1. Tl2PtU3O12 (R-3m): r2SCAN shifted to the HSE06 gap absorption threshold for vertical transitions at α = 1 μm⁻¹ 3.51 eV, calculated E_onset − E_g 0.53 eV, absorption threshold for vertical transitions at α = 10 μm⁻¹ 3.69 eV, direct absorption coefficient at 589 nm 0.00 per μm, photovoltaic efficiency limit of a 0.5 μm film from direct optical transitions 1.7 %
2. RbNaTcCl6 (P-31c, no. 163): r2SCAN+rVV10 shifted to the HSE06 gap absorption threshold for vertical transitions at α = 1 μm⁻¹ 3.50 eV, calculated E_onset − E_g 0.12 eV, absorption threshold for vertical transitions at α = 10 μm⁻¹ 4.40 eV, direct absorption coefficient at 589 nm 0.00 per μm, photovoltaic efficiency limit of a 0.5 μm film from direct optical transitions 0.9 %
3. C22H26Br2CuN2O4 (P-1, no. 2): r2SCAN+rVV10 shifted to the HSE06 gap absorption threshold for vertical transitions at α = 1 μm⁻¹ 4.13 eV, calculated E_onset − E_g 0.93 eV, absorption threshold for vertical transitions at α = 10 μm⁻¹ 4.19 eV, direct absorption coefficient at 589 nm 0.00 per μm, photovoltaic efficiency limit of a 0.5 μm film from direct optical transitions 0.1 %
4. SrCuF5 (C2/c, no. 15): r2SCAN shifted to the HSE06 gap absorption threshold for vertical transitions at α = 1 μm⁻¹ 3.53 eV, calculated E_onset − E_g 0.05 eV, absorption threshold for vertical transitions at α = 10 μm⁻¹ 3.54 eV, direct absorption coefficient at 589 nm 0.00 per μm, photovoltaic efficiency limit of a 0.5 μm film from direct optical transitions 1.0 %
5. CsLiMnTe2 (I-4m2): r2SCAN+rVV10 shifted to the HSE06 gap absorption threshold for vertical transitions at α = 1 μm⁻¹ 3.17 eV, calculated E_onset − E_g 0.40 eV, absorption threshold for vertical transitions at α = 10 μm⁻¹ 3.44 eV, direct absorption coefficient at 589 nm 0.00 per μm, photovoltaic efficiency limit of a 0.5 μm film from direct optical transitions 2.7 %
6. K2RaAm2O7 (I4/mmm, no. 139): r2SCAN shifted to the HSE06 gap absorption threshold for vertical transitions at α = 1 μm⁻¹ 2.90 eV, calculated E_onset − E_g 0.03 eV, absorption threshold for vertical transitions at α = 10 μm⁻¹ 3.95 eV, direct absorption coefficient at 589 nm 0.00 per μm, photovoltaic efficiency limit of a 0.5 μm film from direct optical transitions 5.3 %
7. BaCa2Y6O12 (P-6, no. 174): r2SCAN shifted to the HSE06 gap absorption threshold for vertical transitions at α = 1 μm⁻¹ 5.21 eV, calculated E_onset − E_g 0.62 eV, absorption threshold for vertical transitions at α = 10 μm⁻¹ 6.33 eV, direct absorption coefficient at 589 nm 0.00 per μm, photovoltaic efficiency limit of a 0.5 μm film from direct optical transitions 0.0 %
8. Na3Sc2(BO3)3 (R-3c, no. 167): r2SCAN shifted to the HSE06 gap absorption threshold for vertical transitions at α = 1 μm⁻¹ 6.39 eV, calculated E_onset − E_g 1.00 eV, absorption threshold for vertical transitions at α = 10 μm⁻¹ 6.76 eV, direct absorption coefficient at 589 nm 0.00 per μm, photovoltaic efficiency limit of a 0.5 μm film from direct optical transitions 0.0 %
9. Ba6La2Fe4O15 (Cc): r2SCAN+U shifted to the HSE06 gap absorption threshold for vertical transitions at α = 1 μm⁻¹ 4.03 eV, calculated E_onset − E_g 0.16 eV, absorption threshold for vertical transitions at α = 10 μm⁻¹ 4.88 eV, direct absorption coefficient at 589 nm 0.00 per μm, photovoltaic efficiency limit of a 0.5 μm film from direct optical transitions 0.0 %
10. β-GaO(OH) (Pmn21, no. 31): r2SCAN shifted to the HSE06 gap absorption threshold for vertical transitions at α = 1 μm⁻¹ 5.28 eV, calculated E_onset − E_g 0.08 eV, absorption threshold for vertical transitions at α = 10 μm⁻¹ 6.25 eV, direct absorption coefficient at 589 nm 0.00 per μm, photovoltaic efficiency limit of a 0.5 μm film from direct optical transitions 0.0 %
11. Ba3Al2(HPO3)6 (R-3, no. 148): r2SCAN shifted to the HSE06 gap absorption threshold for vertical transitions at α = 1 μm⁻¹ 7.47 eV, calculated E_onset − E_g 0.36 eV, absorption threshold for vertical transitions at α = 10 μm⁻¹ 8.29 eV, direct absorption coefficient at 589 nm 0.00 per μm, photovoltaic efficiency limit of a 0.5 μm film from direct optical transitions 0.0 %
12. Cs5AgF6 (C2/m): r2SCAN shifted to the HSE06 gap absorption threshold for vertical transitions at α = 1 μm⁻¹ 6.53 eV, calculated E_onset − E_g 1.58 eV, absorption threshold for vertical transitions at α = 10 μm⁻¹ 7.04 eV, direct absorption coefficient at 589 nm 0.00 per μm, photovoltaic efficiency limit of a 0.5 μm film from direct optical transitions 0.0 %